Calculated properties

| Compound | Symmetry | Case | Functional | Remark | Result |
|---|---|---|---|---|---|
| alpha-gallium mononitride | - | F_N defect, total magnetic moment 0 μB for q = +2 and 1 μB for q = +1 | DFT-HSE06 | one charge is never the lowest (negative U); one vibration describes it poorly; such barriers missed their lab check, and real ones can be far lower | classical hole trapping barrier from configuration-coordinate potential energy curves, defect charge +1 before capture 0.73 eV |
| an interstitial O2 molecule in amorphous In-Ga-Zn oxide (In:Ga:Zn = 2:1:2) | - | at a site beside a void where it rests at charge 0 as a triplet O2 molecule, with O bonded to no metal, and O bonded to Zn at 2.44 Å | DFT-r2SCAN | a learned potential made the glass; not checked against measurements, and a related check on crystals missed; one site in one model; in a larger cell the conduction band may take its electrons; includes a lasting rearrangement of the glass | Ec − ε(0/2-) 0.18 eV |
| Mo5Si3 | I4/mcm | 0.2 at.% excess Mo | r2SCAN + transition-state theory with r2SCAN vibrations | this method missed its lab check on diffusion in compounds; a lower path may exist | local Arrhenius slope −kB ∂ln D/∂(1/T) at 300 °C for net-transport, non-tracer D of whole formula units along c 3.66 eV; log10 Dc of whole formula units (Dc in cm²/s, net transport along c, not tracer) at 100 °C -49.4; log10 Dc of whole formula units (Dc in cm²/s, net transport along c, not tracer) at 300 °C -32.1; log10 Dc of whole formula units (Dc in cm²/s, net transport along c, not tracer) at 400 °C -27.3; pre-exponential term of the formula-unit diffusion coefficient for net transport in the c direction (not a tracer diffusivity) 1 cm²/s; c-axis activation volume for net diffusive transport of whole formula units (not tracer diffusion) 0.60 atomic volumes |
| adsorbate-free Ru (0001) facet | - | surface Ru atom (bonded to 9 Ru, and to Br of the adsorbate; level with the adsorbate-free surface's top heavy atom; one of 4 alike) beside intact adsorbed TiBr4, adsorbed at a surface density of 0.99 × 10¹⁴ per cm² | RPBE ΔSCF on r2SCAN+rVV10 geometries | its lab check passed, but had no case like this; partly dissociated, with a bond stretched by over 18% | binding energy of the Ru 3d5/2 photoemission line (zero at the Fermi level, calibrated using one measured line) 279.65 eV; Ru 3d5/2 BE shift from the substrate signal -0.35 eV |
| bare, unpassivated (110) RuAl | - | surface Ru atom (bonded to 6 Al and 4 Ru, and to C of the adsorbate; level with the adsorbate-free surface's top heavy atom) beside intact adsorbed COS, adsorbed at a surface density of 1.00 × 10¹⁴ per cm² | r2SCAN ΔSCF on r2SCAN+rVV10 geometries | its lab check passed, but had no case like this; at best metastable, as a reacted form is lower | Ru 3d5/2 BE shift from the substrate signal 0.24 eV; initial-state Ru 3d5/2 chemical shift referenced to the substrate signal 0.21 eV; final-state contribution to the Ru 3d5/2 core-level shift relative to the substrate peak 0.03 eV |
| amorphous indium gallium zinc oxide with an atomic ratio of In:Ga:Zn = 10:1:1 | - | O atom (neighbours Ga at 1.90 Å (which has 4 O), In at 2.09 Å (5 O), In at 2.29 Å (6 O), In at 2.29 Å (4 O); 2.69 Å from the defect) at an O vacancy (charge 0; the missing O was bonded to 3 In; nearest metals In at 2.0 Å, In at 2.1 Å, In at 2.3 Å, In at 2.9 Å and Zn at 3.2 Å) | DFT-r2SCAN | such values missed their lab check; a learned potential made the glass; it may ionize in a larger cell | ¹⁷O quadrupolar coupling constant C_Q 3.34 MHz; asymmetry ηQ of the quadrupole coupling tensor 0.51 |
| β-Si3N4(0001) with 6.0 NH2 and 6.0 NH per nm² | - | surface N atom (bonded to 2 H and 2 Si; donating 2 H bonds to N; 1.4 Å below the adsorbate-free surface's top heavy atom) beside the adsorbed product of the step N-WF5* + NH3 → N-WF4(NH2)* + HF (earlier: WF6 binds at N-H and loses F as HF), coverage 0.67 per nm² | PBEsol ΔSCF on r2SCAN+rVV10 geometries | its lab check passed, but had no case like this; the product may have lower forms | N 1s core ionization energy (relative to the vacuum level of the surface with no adsorbate, calibrated using one experimental peak) 403.03 eV; N 1s BE shift from the substrate signal 2.48 eV |
| H2S adsorbed on low-cristobalite SiO2(101) with a surface Cl density of 4.9 nm⁻² | - | 0.61 intact molecules per nm² | r2SCAN+rVV10 | not checked against measurements | adsorption energy E_ads (negative = exothermic) -0.22 eV |
| 4-formula-unit SrTiO3 perovskite supercell with 3 Ba substituted for Sr | - | lowest arrangement found, (111) film clamped to the lattice of SrRuO3, space group Pm | DD-PBE0 on r2SCAN+rVV10 geometries | not checked against measurements; for one orientation of the dopants | calculated band gap Eg 3.5 eV |
| Ir(111)-(2×2) with 0.25 ML of O in fcc sites | - | F atom (bonded to C; one of 6 alike) of intact adsorbed hexafluoroacetylacetone (enol), adsorbed at a surface density of 0.98 × 10¹⁴ per cm² | r2SCAN ΔSCF on r2SCAN+rVV10 geometries | not checked against measurements; a bond of the surface opens | core-level F 1s binding-energy shift (relative to F bonded to C in gaseous Hhfac, 1.34 Å from its heavy neighbour, after adding the adsorbate-free surface's work function) -1.89 eV; initial-state part of the F 1s shift (relative to F bonded to C in gaseous Hhfac, 1.34 Å from its heavy neighbour, after adding the adsorbate-free surface's work function) 0.24 eV; final-state (screening) part of the F 1s shift (relative to F bonded to C in gaseous Hhfac, 1.34 Å from its heavy neighbour, after adding the adsorbate-free surface's work function) -2.13 eV |
| amorphous HfO2 with 6.7 OH per nm² | - | reaction O-H* + Ru(tmm)(CO)3 → O-Ru(CO)3(tmm·H)* (Ru(tmm)(CO)3 = tricarbonyl(trimethylenemethane)ruthenium) at a full inhibitor layer of 3-hexyne (bound by hexyne + H* → C6H11*; 2.5 per nm²), less one molecule per cell,, 1.19 nm² cell, gas at 10 Pa | transition-state theory on ωB97M-V//r2SCAN+rVV10 | not checked against measurements; from a constrained structure, not a true saddle; one patch of a glass that a learned potential made; the true top may be higher; with estimated vibrations | Ea(from adsorbed state, 250 °C) in the Arrhenius rate law 1.57 eV; log10 of the first-order rate constant for reaction of the adsorbed species, in s⁻¹, at 250 °C -3.2; lg(k_rev/s⁻¹), T = 250 °C 3.3; log10 of the forward rate per site in s⁻¹ at 250 °C, ignoring the reverse reaction -9.1 |
| gas-phase dissociative ionization e⁻ + GaMe3(NH3) → GaMe2(NH3) + CH3⁺ + 2 e⁻ | - | - | B2GP-PLYP-D3(BJ)//ωB97X-D3(BJ) | not checked against measurements | thermodynamic energy threshold E_thr at 0 K 13.08 eV |
| Cu atom dissolved interstitially in amorphous GeSe2 | - | total charge -1, EF halfway between the band edges, sample mean over cells with the metal at each cell's lowest-energy site | DD-PBE0 on r2SCAN geometries | not checked against measurements; a learned potential made the glass; the guest binds to a flaw of the glass in some cells | incorporation energy relative to an isolated Cu atom -3.27 eV |
| first transition state in the aqueous oxidation of the Ga-As bond of Ga(OH)2(H2O)-AsH2 (a cluster model of GaAs) by H2O2 | - | no further explicit waters, etchant at 1 mol/L, multistep oxidation; at this point: Ga-O forms, Ga-O breaks and H transfer | ωB97M-V/SMD//B3LYP-D4 | - | Wiberg index of the scissile Ga–As bond to the leaving group 0.98; IAO atomic charge at the Ga centre 1.05 e; net atomic charge of the leaving As from IAO population analysis -0.10 e; Wiberg bond index of the forming Ga–O bond 0.26 |
| Br2 adsorbed on the clean Cu(111) surface | - | coverage 1.14 per nm², reacted: split into 2 × Br (on Cu), 1 Br-Br bond opened | r2SCAN+rVV10 | - | total Bader charge on the initial adsorbate atoms -0.89 e; Δφ upon adsorption 0.03 eV |
| gaseous InCl2(OPh) | - | name: dichloro(phenoxo)indium | binary-encounter-Bethe (BEB) theory on Hartree-Fock orbitals with an ωB97M-V threshold | not checked against measurements | total ionization cross section at an incident electron energy of 10 eV 0.403 Å²; total ionization cross section at an incident electron energy of 12 eV 1.12 Å²; total ionization cross section at an incident electron energy of 15 eV 3.13 Å²; total ionization cross section at an incident electron energy of 20 eV 7.84 Å²; total ionization cross section at an incident electron energy of 30 eV 14.7 Å²; total ionization cross section at an incident electron energy of 50 eV 20.9 Å² |